Computed values

CoRh$_2$Ga$_3$ (P4/mmm)
functional: r2SCAN
principal EFG component V$_{zz}$ at the Co site: 1.32 ×10²¹ V/m²
asymmetry parameter η of the Co EFG tensor: 0.74
Co quadrupolar coupling magnitude: 13.4 MHz
maximum cobalt nuclear quadrupole resonance (NQR) frequency: 2.71 MHz
principal EFG component V$_{zz}$ at the Rh site: 1.71 ×10²¹ V/m²
asymmetry parameter η of the Rh EFG tensor: 0.57

Ta$_5$Cu$_4$Ge$_4$ (I4/m)
functional: r2SCAN
principal EFG component V$_{zz}$ at the Cu site: -0.94 ×10²¹ V/m²
asymmetry parameter η of the Cu EFG tensor: 0.27
Cu quadrupolar coupling magnitude: 5.01 MHz
maximum copper nuclear quadrupole resonance (NQR) frequency: 2.53 MHz
principal EFG component V$_{zz}$ at the Ge site: 2.55 ×10²¹ V/m²
asymmetry parameter η of the Ge EFG tensor: 0.06

TiCuP$_2$ (P4/nmm)
functional: r2SCAN
principal EFG component V$_{zz}$ at the Ti site: -0.21 ×10²¹ V/m²
asymmetry parameter η of the Ti EFG tensor: 0.00
Ti quadrupolar coupling magnitude: 1.24 MHz
maximum titanium nuclear quadrupole resonance (NQR) frequency: 0.265 MHz
principal EFG component V$_{zz}$ at the Cu site: 1.04 ×10²¹ V/m²
asymmetry parameter η of the Cu EFG tensor: 0.00

VRh$_5$Zn$_2$ (I4/mmm)
functional: r2SCAN
principal EFG component V$_{zz}$ at the V site: -1.27 ×10²¹ V/m²
asymmetry parameter η of the V EFG tensor: 0.00
V quadrupolar coupling magnitude: 1.60 MHz
maximum vanadium nuclear quadrupole resonance (NQR) frequency: 0.343 MHz
principal EFG component V$_{zz}$ at the Zn site: -1.14 ×10²¹ V/m²
asymmetry parameter η of the Zn EFG tensor: 0.00

CrMn$_2$GaC (P4/mmm)
functional: r2SCAN
principal EFG component V$_{zz}$ at the C site: -1.20 ×10²¹ V/m²
asymmetry parameter η of the C EFG tensor: 0.66

Rh$_2$ZrGa (I4/mmm)
functional: r2SCAN
principal EFG component V$_{zz}$ at the Rh site: 2.04 ×10²¹ V/m²
asymmetry parameter η of the Rh EFG tensor: 0.00
principal EFG component V$_{zz}$ at the Zr site: -0.63 ×10²¹ V/m²
asymmetry parameter η of the Zr EFG tensor: 0.00
Zr quadrupolar coupling magnitude: 2.70 MHz
maximum zirconium nuclear quadrupole resonance (NQR) frequency: 0.809 MHz

Au8GaAl2 (C2/m)
functional: r2SCAN
principal EFG component V$_{zz}$ at the Ga site: -10.4 ×10²¹ V/m²
asymmetry parameter η of the Ga EFG tensor: 0.66
Ga quadrupolar coupling magnitude: 42.9 MHz
maximum gallium nuclear quadrupole resonance (NQR) frequency: 23.0 MHz
principal EFG component V$_{zz}$ at the Al site: -1.29 ×10²¹ V/m²
asymmetry parameter η of the Al EFG tensor: 0.83

LaZn$_2$Al$_3$ (P6/mmm)
functional: r2SCAN
principal EFG component V$_{zz}$ at the La site: 1.71 ×10²¹ V/m²
asymmetry parameter η of the La EFG tensor: 0.00
La quadrupolar coupling magnitude: 8.49 MHz
maximum lanthanum nuclear quadrupole resonance (NQR) frequency: 1.82 MHz
principal EFG component V$_{zz}$ at the Zn site: -3.67 ×10²¹ V/m²
asymmetry parameter η of the Zn EFG tensor: 0.00

nickel disulphide (NiS$_2$) (R$\bar{3}$m)
functional: r2SCAN+rVV10
principal EFG component V$_{zz}$ at the Ni site: 1.07 ×10²¹ V/m²
asymmetry parameter η of the Ni EFG tensor: 0.00
Ni quadrupolar coupling magnitude: 4.18 MHz
maximum nickel nuclear quadrupole resonance (NQR) frequency: 2.09 MHz
principal EFG component V$_{zz}$ at the S site: -1.06 ×10²¹ V/m²
asymmetry parameter η of the S EFG tensor: 0.00

AlRhCl6 (C2)
functional: r2SCAN+rVV10
principal EFG component V$_{zz}$ at the Al site: 0.25 ×10²¹ V/m²
asymmetry parameter η of the Al EFG tensor: 0.04
Al quadrupolar coupling magnitude: 0.894 MHz
maximum aluminum nuclear quadrupole resonance (NQR) frequency: 0.268 MHz
principal EFG component V$_{zz}$ at the Rh site: -0.112 ×10²¹ V/m²
asymmetry parameter η of the Rh EFG tensor: 0.51

Mn4Se8Y (R-3m, No. 166)
functional: r2SCAN
principal EFG component V$_{zz}$ at the Y site: -3.99 ×10²¹ V/m²
asymmetry parameter η of the Y EFG tensor: 0.00

CaNiGe2Si (I4mm)
functional: r2SCAN
principal EFG component V$_{zz}$ at the Si site: -3.70 ×10²¹ V/m²
asymmetry parameter η of the Si EFG tensor: 0.00

TiCrC$_2$ (P6$_3$/mmc)
functional: r2SCAN
principal EFG component V$_{zz}$ at the Ti site: 0.84 ×10²¹ V/m²
asymmetry parameter η of the Ti EFG tensor: 0.10
Ti quadrupolar coupling magnitude: 5.03 MHz
maximum titanium nuclear quadrupole resonance (NQR) frequency: 1.08 MHz
principal EFG component V$_{zz}$ at the Cr site: -3.13 ×10²¹ V/m²
asymmetry parameter η of the Cr EFG tensor: 0.26

Ca2GeTe3 (Immm)
functional: r2SCAN+rVV10
principal EFG component V$_{zz}$ at the Ca site: -0.53 ×10²¹ V/m²
asymmetry parameter η of the Ca EFG tensor: 0.42
Ca quadrupolar coupling magnitude: 0.524 MHz
maximum calcium nuclear quadrupole resonance (NQR) frequency: 0.110 MHz
principal EFG component V$_{zz}$ at the Ge site: -0.50 ×10²¹ V/m²
asymmetry parameter η of the Ge EFG tensor: 0.91

C$_{15}$H$_9$BrN$_2$O$_3$S (P$\bar{1}$)
functional: r2SCAN+rVV10
principal EFG component V$_{zz}$ at the S site: 15.7 ×10²¹ V/m²
asymmetry parameter η of the S EFG tensor: 0.64
S quadrupolar coupling magnitude: 26.3 MHz
maximum sulfur nuclear quadrupole resonance (NQR) frequency: 14.0 MHz
principal EFG component V$_{zz}$ at the Br site: 75.4 ×10²¹ V/m²
asymmetry parameter η of the Br EFG tensor: 0.15

MgSnGeBr$_6$ (P4$_2$nm)
functional: r2SCAN+rVV10
principal EFG component V$_{zz}$ at the Mg site: -0.138 ×10²¹ V/m²
asymmetry parameter η of the Mg EFG tensor: 0.94
Mg quadrupolar coupling magnitude: 0.662 MHz
maximum magnesium nuclear quadrupole resonance (NQR) frequency: 0.177 MHz
principal EFG component V$_{zz}$ at the Sn site: -2.55 ×10²¹ V/m²
asymmetry parameter η of the Sn EFG tensor: 0.97